Computed values

We ran DFT-HSE06 on the F-Be pair (FN–BeGa) in wurtzite gallium nitride (lowest-energy structure taken separately for each charge) (remark: a charge isn't stable at this strain; not checked against measurements) and found that its ε(+1/-1) − E_VBM at +2% biaxial (001) strain is 3.029 eV.